At the DFT-PBEsol level, potassium azide (space group R-3m) shows a formation energy of -0.21 eV/atom. Measurements on KN3 (I4/mcm) find a formation enthalpy of -1.4 kJ/mol (298 K).
According to PET-OMat-S (machine-learned potential), Ga7Sn3 (space group C2/m) (remark: doubtful: it relaxed to a cell whose proportions differ from the given one's by over 8%) has a formation energy of 0.03 eV/atom.
According to MS2, LaPdZnGe2 (space group I-4m2) ((110)-plane biaxial strain: -1%) has a density of states within about 0.2 eV of the Fermi level of 0.249 states/eV per atom.
According to DFT-r2SCAN, NaAuSnSe2 (space group P2/c) has a mean distance from the Sn site to its 6 nearest neighbours of 3.163 Å.
At the DFT-r2SCAN level, MgCd2S2Te (space group P3m1) ((0001)-plane biaxial strain: +3%) shows an energy relative to the unstrained cell of 13.31 meV/atom and a mean in-plane stress, positive in tension of 2.499 GPa.
According to DFT (LDA), LiLuPtSn (space group F-43m) has a lowest optical phonon at the zone centre (negative if imaginary) of 130.3 cm⁻¹, a mean electronic relative permittivity of 18.33, a long-wavelength refractive index (mean over directions) of 4.281 and a birefringence (extraordinary less ordinary index) of 0.000.
According to GAM, Ba2Cd2P2O (space group I4/mmm) has a formation energy of -0.56 eV/atom.
According to SevenNet-0 (machine-learned potential), manganese disilicide (space group P6_422) (remark: without LO-TO splitting) has a highest zone-center phonon of 364 cm-1.
At the DFT (LDA) level, CaZnGa2Al (space group I-4m2) ((001)-plane biaxial strain: +1.5%) shows a density of states within about 0.2 eV of the Fermi level of 0.235 states/eV per atom.
At the r2SCAN+D3(BJ)-ATM level, CdZn2In2O6 (space group R3m) (remark: doubtful: it includes the strain energy of another functional's geometry) shows a formation energy of -1.58 eV/atom.
At the DFT-HSE06 level, ordered K0.5Na0.5InBr2 (space group P2/m) shows a calculated band gap of 3.21 eV.
At the PBE0 level, LiCaBN2 (space group I-4m2) shows a calculated band gap of 4.25 eV.